Q: What does r2SCAN give for pyrochlore Cd₂Sb₂O₇ (face: (1 1 1))?
A: The (111) surface energy (lowest-energy termination) is 1.13 J/m^2.